GGA-PBEsol gives MnFeNi6 (space group P4/mmm) (remark: without LO-TO splitting) a highest zone-center phonon frequency of 294 cm⁻¹.
MACE-MPA-0 (machine-learned potential) gives Ga4Al2NAs5 (space group P3m1) (remark: without LO-TO splitting) a highest zone-center phonon frequency of 524 cm⁻¹.